Calculated properties

| formula | space group | method | result |
|---|---|---|---|
| lambda-MoFe2 | - | DFT-r2SCAN | maximum ρλ over the transport axes 15.2 ×10⁻¹⁶ Ω m²; charge-current spin polarization P_j 12 % |
| Ba3Rh2Zn | P21/c | DFT-r2SCAN | maximum ρλ over the transport axes 122 ×10⁻¹⁶ Ω m² |
| VMn5Ga2 | I4/mmm | DFT-r2SCAN | maximum ρλ over the transport axes 20.1 ×10⁻¹⁶ Ω m²; charge-current spin polarization P_j 72 % |
| Cs8Au5H | I-4 | DFT-r2SCAN | maximum ρλ over the transport axes 74.9 ×10⁻¹⁶ Ω m² |
| hexagonal Au2 Ca1 | P6_3/mmc, #194 | DFT-r2SCAN | maximum ρλ over the transport axes 19.7 ×10⁻¹⁶ Ω m² |
| rhombohedral Sb2 Y1 Zr1 | R-3m, #166 | r2SCAN+rVV10 | maximum ρλ over the transport axes 19.3 ×10⁻¹⁶ Ω m² |
| orthorhombic Al4 Au1 La1 | Cmcm, #63 | DFT-r2SCAN | maximum ρλ over the transport axes 27.1 ×10⁻¹⁶ Ω m² |
| monoclinic Mn2 Nb1 Pd8 | C2/m, #12 | DFT-r2SCAN | maximum ρλ over the transport axes 33.8 ×10⁻¹⁶ Ω m² |